DFT results

Crystal; Method; Remark; Dissociation constant (pKa, 25 °C)
the aqueous equilibrium [Si(OH)4] ⇌ [SiO(OH)3]⁻ + H⁺; ωB97M-V/SMD//B3LYP-D4 with 12 explicit outer waters plus a DLPNO-CCSD(T) correction found without them; "the same calculation in ωB97M-V/SMD missed its lab check; the method's mean absolute error on like measurements is 1.9 log units"; 9.3
acid dissociation [Co(OH)2(H2O)4] ⇌ [Co(OH)3(H2O)]⁻ + H⁺ + 2 H2O in water; ωB97M-V/C-PCM//B3LYP-D4 with no outer waters and a literature proton hydration energy; the same calculation in ωB97M-V/SMD missed its lab check; 9.6